Calculated properties

* B1 magnesium oxide, O vacancy, total magnetic moment 0 μB for q = +2 and 1 μB for q = +1: HISS (remark: such values missed their lab check) relaxation energy (charge +2, from the geometry of charge +1) 1.32 eV, Huang Rhys factor (charge +2, from the geometry of charge +1) 20, effective phonon energy (charge +2, along the +2/+1 configuration coordinate) 60 meV, relaxation energy (charge +1, from the geometry of charge +2) 1.34 eV, Huang Rhys factor (charge +1, from the geometry of charge +2) 20, effective phonon energy (charge +1, along the +2/+1 configuration coordinate) 61 meV